Calculated properties

HSE06 gives Pb$_{4}$SSe$_{2}$Te in No. 65 (remark: doubtful) a hole effective mass (harmonic mean over directions) of 0.130 m_0.